DFT results

When Ca1 Ir5 [No. 191] is calculated with PBEsol+SOC, the density of states within about 0.2 eV of the Fermi level is 1.286 states/eV per atom.
We ran DFT (LDA) on CSe2 [P-3m1] and found that its density of states within about 0.2 eV of the Fermi level is 0.544 states/eV per atom, its mean Fermi velocity is 6.402 10⁵ m/s and its energy relative to the Cmce structure is 454.9 meV/atom.
When Ni7 Rh3 [No. 12] (+2% equibiaxial strain in (100)) is calculated with vdW-DF-cx, the density of states within about 0.2 eV of the Fermi level is 1.711 states/eV per atom, the spin polarisation near the Fermi level is -36.64 % and the largest spin moment on one atom is 0.688 μB.
When Mg7 Sn1 [No. 225] (+1% equibiaxial strain in (001)) is calculated with DFT-HSE06, the density of states within about 0.2 eV of the Fermi level is 0.292 states/eV per atom.
We ran DFT-PBEsol on Fe6 Ga1 Ge1 [No. 187] (-3% biaxial (0001) strain at constant perpendicular cell length) and found that its density of states within about 0.2 eV of the Fermi level is 0.879 states/eV per atom, its spin polarisation near the Fermi level is 6.76 %, its largest spin moment on one atom is 1.948 μB, its energy relative to the unstrained cell is 31.93 meV/atom and its mean in-plane stress, positive in tension is -15.14 GPa.
We ran MVS on LiCo2SbSe4 [I-42m] and found that its density of states within about 0.2 eV of the Fermi level is 0.900 states/eV per atom.
When Pt3 Rh1 [No. 221] (-1.2% equibiaxial strain in (001)) is calculated with DFT-PBEsol, the density of states within about 0.2 eV of the Fermi level is 1.739 states/eV per atom, the mean Fermi velocity is 3.575 10⁵ m/s, the energy relative to the unstrained cell is 4.541 meV/atom and the mean in-plane stress, positive in tension is -4.407 GPa.
We ran DFT-r2SCAN on Au1 Ga3 Sc2 [No. 156] and found that its density of states within about 0.2 eV of the Fermi level is 0.226 states/eV per atom.
When Ag3 Ta5 [No. 35] is calculated with DFT-r2SCAN, the density of states within about 0.2 eV of the Fermi level is 0.839 states/eV per atom.
When Li1 Mo1 O1 P1 [No. 51] (-1.2% equibiaxial strain in (100)) is calculated with revTPSS, the density of states within about 0.2 eV of the Fermi level is 0.614 states/eV per atom.
We ran DFT-r2SCAN on Cu2 In1 Y2 [No. 127] and found that its density of states within about 0.2 eV of the Fermi level is 0.725 states/eV per atom.
We ran DFT-r2SCAN on Nb5 Ni1 Pt1 Ti1 [No. 25] (-1.5% equibiaxial strain in (100)) and found that its density of states within about 0.2 eV of the Fermi level is 0.745 states/eV per atom, its energy relative to the unstrained cell is 9.916 meV/atom and its mean in-plane stress, positive in tension is -6.577 GPa.
When TaNb3B4 [Pm-3m] is calculated with DFT-HSE06, the density of states within about 0.2 eV of the Fermi level is 0.139 states/eV per atom.
We ran DFT-HSE06 on VMoNi8 [P4/m] (-0.8% uniaxial strain along [100]) and found that its density of states within about 0.2 eV of the Fermi level is 0.587 states/eV per atom, its energy relative to the unstrained cell is 0.409 meV/atom and its uniaxial stress, positive in tension is -1.308 GPa.
We ran GW (G0W0 from PBE) on Al3 Au1 Zr2 [No. 166] and found that its density of states within about 0.2 eV of the Fermi level is 0.652 states/eV per atom.
When Al2 Ir1 Mg4 Pt1 [No. 187] (P = 2 GPa) is calculated with optB88-vdW, the density of states within about 0.2 eV of the Fermi level is 0.439 states/eV per atom.